Q: What does HSE06 give for W₂Nb₂STe₇ in P3m1?
A: The near-Fermi-level density of states (DOS, window half-width ≈ 0.4 eV) is 0.375 states/eV per atom.

Task: estimate the HSE12s+SOC result for AuBa₂N (112̄0) in R3̄m (18.0 Å thin film).
Answer: EA 1.9 eV